[B3LYP-D4/C-PCM with no outer waters] [Sr(C2H5O7P2)(H2O)7]- in aqueous media, dodecahedral, singlet, ligand bound by 1 phosphoryl O, protonated at alcohol O and phosphoryl O; ligand, in any protonation state: 1-hydroxyethane-1,1-diphosphonate: largest harmonic vibrational wave number ν̃ = 3851 cm^-1
[B3LYP-D4/C-PCM with no outer waters] aqueous species In(C3H4N2)2(OH)(H2O)3²⁺, octahedral, singlet, ligand bound by 2 ring N, protonated at ring N ×2; ligand, in any protonation state: imidazole: largest harmonic vibrational wave number ν̃ = 3814 cm^-1
[B3LYP-D4/C-PCM with no outer waters] monocation [Ce(C5H7NO4)(H2O)5]⁺ in water solution, square antiprismatic, doublet, ligand bound by 1 amine N and 2 carboxyl O; ligand, in any protonation state: L-glutamate: largest harmonic vibrational wave number ν̃ = 3839 cm^-1
[B3LYP-D4/C-PCM with no outer waters] aqueous species V(NH3)(OH)(H2O)4²⁺, S = 1 state in an octahedral environment: largest harmonic vibrational wave number ν̃ = 3815 cm^-1
[B3LYP-D4/C-PCM with no outer waters] aqueous [VF5(H2O)]⁻, octahedral, doublet: largest harmonic vibrational wave number ν̃ = 3817 cm^-1
[B3LYP-D4/C-PCM with no outer waters] [Cr(C2H7NO)(C2H8NO)(OH)(H2O)2]3+ (solvent: water), octahedral, quartet, ligand bound by 2 alcohol OH and 1 amine N, protonated at amine N and coordinated alcohol O ×2; ligand, in any protonation state: ethanolamine: largest harmonic vibrational wave number ν̃ = 3799 cm^-1
[B3LYP-D4/C-PCM with no outer waters] aqueous [VO(SO4)(H2O)4], distorted octahedral, doublet, ligand bound by 1 sulfuryl O; ligand, in any protonation state: sulfate: largest harmonic vibrational wave number ν̃ = 3803 cm^-1